[r²SCAN+rVV10] YBiOS2 in P4/nmm: K_0 = 73 GPa
[r2SCAN meta-GGA] AlZn4Ba2Ge3 in P-4m2: Zn–Ge nearest-neighbor distance = 2.60 Å, Zn–Al nearest-neighbor distance = 2.66 Å, Ba–Ge nearest-neighbor distance = 3.38 Å
[r2SCAN meta-GGA] Pt3RhSc4 in P4/mmm: Sc 3d electron count per atom (filled states) = 1.8, Sc 3d-band center vs. E_F (occupied states) = -3.03 eV, Rh 4d electron count per atom (filled states) = 8.5, Rh 4d-band center vs. E_F (occupied states) = -2.72 eV, Pt 5d electron count per atom (filled states) = 9.0, Pt 5d-band center vs. E_F (occupied states) = -3.93 eV
[r2SCAN meta-GGA] SnNi9Ti2 in P4/mmm: imaginary dielectric function ε_2 (interband only) at 0.5 eV = 17, imaginary dielectric function ε_2 (interband only) at 0.75 eV = 50, imaginary dielectric function ε_2 (interband only) at 1 eV = 50, imaginary dielectric function ε_2 (interband only) at 1.25 eV = 58, imaginary dielectric function ε_2 (interband only) at 1.5 eV = 60, imaginary dielectric function ε_2 (interband only) at 2 eV = 33
[r²SCAN+U] MgCuCaF6 in C2/c: magnetization = 0.10 T
[r2SCAN meta-GGA] Al5Rh4Zr in P4/mmm: average Bader charge of Zr = 0.73 e, average Bader charge of Rh = -2.18 e, average Bader charge of Al = 1.60 e
[r²SCAN shifted to the HSE06 gap] BiNa2AtO6 in P21/c: RI (long-wavelength limit) = 2.62, high-frequency relative permittivity = 6.89, refractive index at a wavelength of 589 nm = 3.69, long-wavelength refractive-index anisotropy = 0.025, birefringence at 589 nm = 0.441, E_onset (direct absorption, α = 1/μm) = 1.74 eV
[r2SCAN meta-GGA] Au4Mg2CaBa in R-3m: hyperbolic bandwidth = 0.00 eV, average interband contribution to Im(ε) in the 800–2500 nm range = 27
[r²SCAN+U] InFeSr2O5 in Cmc21: electric field gradient (EFG) V_zz at iron nuclei = 3.85 ×10²¹ V/m², (V_xx − V_yy)/V_zz at the Fe site = 0.04, electric field gradient (EFG) V_zz at indium nuclei = 9.69 ×10²¹ V/m², (V_xx − V_yy)/V_zz at the In site = 0.91, modulus of the indium nuclear quadrupole coupling e²Qq/h = 181 MHz, highest ν_NQR(In) = 28.0 MHz
[r²SCAN+rVV10] PbHgI2 in R3m: electron effective mass in the ab plane = 0.27 m_0, c-axis electron effective mass = 0.60 m_0
[r²SCAN+U] Ni4CuLa5Sr5O20 in P1: formation energy = -2.65 eV atom⁻¹
[r²SCAN+rVV10] AlGaBr4 in Pnna: formation energy = -1.03 eV atom⁻¹